Simulation summary

Q: What does ωB97X-D3(BJ) give for the transition state of the gas-phase protolysis Mo(CH2CHCH2)Cp(CO)2 + HBr → MoCpBr(CO)2 + CH3CHCH2 (singlet path)?
A: The magnitude of the imaginary wavenumber is 957 cm⁻¹, the length of the extra molybdenum-hydrogen bond connecting the two reaction partners is 2.20 Å, the Mo-H Mayer bond order (extra bond between the reactants) is 0.17 and the sum of Hirshfeld charges on the atoms of the first reactant is 0.41 e.

Q: What does PW6B95-D3(BJ)//ωB97X-D3(BJ) give for the gas-phase protolysis WBr3F2 + HF → WBr2F3 + HBr (remark: the same calculation in ωB97M-V missed its lab check on transition metals' reaction enthalpies; strong spin-orbit coupling is left out)?
A: The Δ_rH(298 K) is 2.5 kJ/mol.

Q: What does PBEsol on HSE06 geometries give for a Pd substitutional on Zr (Pd_Zr) in monoclinic ZrO2 [P2_1/c] (charge -1, spin 1/2, about C1 symmetry, nucleus: O with 3 Zr at 2.15 to 2.36 Å and 1 Pd at 2.19 Å, 2.19 Å from the atom with the most spin)?
A: The Fermi contact hyperfine coupling a_iso of ¹⁷O is -12.1 MHz, the axial component of the ¹⁷O hyperfine tensor, (A∥ − A_iso)/2 is -3.10 MHz, the eQV_zz/h at the ¹⁷O nucleus is -3.50 MHz and the atomic spin population (Voronoi partitioning) is 0.017 electrons.

Task: estimate the r²SCAN result for an O vacancy in the interface region of SiO2 on relaxed Si0.5Ge0.5(001) (3.1 Å into the amorphous SiO2 from interface 1, at a site bonded to 2 Si) (remark: one site in one model; one charge is only metastable; the same calculation in HSE06 missed its lab check).
Answer: thermodynamic charge transition level ε(+1/0) referenced to the Si0.5Ge0.5 valence band maximum -2.78 eV

Task: estimate the rev-vdW-DF2 result for the reaction Ti(N(CH3)2)2Cl2* → Ti(CH3NCH2)(N(CH3)2)Cl2* + H* on Al-terminated γ-TiAl(110) precovered with 7.3 Cl per nm² (1.37 nm² cell) (remark: this method missed its lab check on clean surfaces' barriers; the layer has a lower arrangement that the search missed; the barrier may be too high, as the path starts above the reactants' lowest state; the surface itself rearranges; counts from the reactant's rearranged layer; the top may be too high, as its layer is in a higher form than the reactant's; the search may have missed a lower arrangement of the layer; may include a further rebuilding of the surface; the layer is metastable; the barrier may be too low, as DFT didn't follow the whole path; it binds differently on the clean surface).
Answer: E_TS(covered) − E_TS(clean), both relative to the gas phase 1.03 eV

Q: What does HISS give for interstitial oxygen close to the interface of SiO2 with the (11-20) face of 4H-SiC (1.7 Å into the amorphous SiO2 from interface 1, bonded to 1 O + 1 Si at charge 0, bonded to 2 Si at charge -2) (remark: one site in one model; its rebonding leaves an atom further out short of a bond; its depth differs with its charge; the same calculation in HSE06 missed its lab check)?
A: The disproportionation energy U_eff for 2 D^q → D^(q+1) + D^(q−1), q = -1 is 1.56 eV.

Task: estimate the DD-RSH-CAM result for a Fe substitutional on C (Fe_C) in Si2CN4 [Aea2] (remark: this method missed its lab check on levels).
Answer: zero-phonon line for electron capture in charge state 0 3.76 eV, Franck–Condon shift for electron capture at charge 0 0.91 eV, mean phonon energy E_ph for capture of an electron by the 0 charge state 89 meV, S (Huang–Rhys, lower bound) for e⁻ capture at q = 0 10.1, classical energy barrier to non-radiative electron capture by the defect in charge state 0 2.24 eV and photoluminescence peak energy for radiative recombination of a conduction-band electron with the defect in charge state 0 2.85 eV

Task: estimate the HSE06 result for an interface-adjacent H interstitial at the coherent In0.5Ga0.5P/GaAs(001) heterointerface (5.3 Å into the In0.5Ga0.5P from interface 1, bonded to 1 P at charge +1, bonded to 1 Ga at charge -1, Fermi level at the VBM of GaAs, against H2 molecules) (remark: one site in one model; not checked against measurements).
Answer: formation energy, charge state 0 1.86 eV

Q: What does PBEsol (partly with r2SCAN force constants) + T-matrix give for an As substitutional on Al (As_Al) in AlN (charge -2, As relaxed off the site) (remark: not checked against measurements; the defect's scattering is probably a little low; a charged defect's resonance can depend on the cell's size; from a small supercell, whose images affect the defect strongly)?
A: The lowest resonance frequency of phonon scattering from scattering phase shifts, sharp and broad resonances alike is 2.6 THz.

Q: What does TASK on r2SCAN geometries give for rhenium-doped R3m InGaZnO4 with a dopant concentration of 1.4×10²¹ cm⁻³ (11.1% of the zinc sites) (crystal with Ga and Zn in separate layers, periodic array of neutral dopants, at the undoped r2SCAN lattice, site symmetry 1, no spin-orbit coupling) (remark: not checked against measurements; another form is close in energy, and other methods may prefer it)?
A: The calculated mean energy of the second-lowest spin-majority Re d level within the gap, measured from the valence-band maximum is 1.27 eV, the calculated bottom of the second-lowest majority-spin Re d level in the gap (above the valence band edge) is 1.26 eV, the calculated top of the second-lowest majority-spin Re d level in the gap (above the valence band edge) is 1.29 eV, the occupancy of the next-to-lowest majority-spin Re d level within the gap is 100 % and the share on Re of the second-lowest majority-spin Re d level in the gap is 65 %.

Q: What does RPBE give for Mo3Si [Pm-3n] (Cr3Si-type structure, in tension along [100], other stresses relaxed) (remark: not checked against measurements; in r2SCAN an instability sets in before the peak)?
A: The critical engineering strain ε_c at peak tensile stress is 32.5 %.

Task: estimate the r2SCAN+rVV10 result for polar orthorhombic (Pca21) HfO2 with Mg on 3.12% of the cation sites and W on 3.12% of the cation sites (stress-free, one quasi-random Hf30MgWO64 cell, uniform polarization reversal through the tetragonal structure) (remark: not checked against measurements; the tetragonal structure is no minimum here, so the path may pass by others).
Answer: polarization switching barrier 75.1 meV per formula unit, ΔE between final and initial polarization states, E_final − E_initial, with dopants kept on their original sites -1.3 meV per formula unit and P_s along c (ΔP/2) 53.5 μC cm⁻²